Calculations on Y2InCu3O6 [C2/m] with DFT (PBEsol) yield an alloy formation enthalpy from the R-3m parent compounds YCuO2 and InCuO2 of 24.08 meV/atom.